| crystal | symmetry | method | result |
|---|---|---|---|
| indium titanium sulfide (InTiS₂) | R3̄m | r2SCAN | resistivity times mean free path along worst axis 42.7 ×10⁻¹⁶ Ω m² |
| intermetallic HfZr₁₄Ta | Amm2 | r2SCAN | resistivity times mean free path along worst axis 27.5 ×10⁻¹⁶ Ω m² |
| intermetallic Ba₃Ca₁₃ | Amm2 | r2SCAN | resistivity times mean free path along worst axis 49.8 ×10⁻¹⁶ Ω m²; spin polarisation of current -4 % |
| Y₃Co₄B₄C₃ | I4/mmm | r2SCAN | resistivity times mean free path along worst axis 74.9 ×10⁻¹⁶ Ω m² |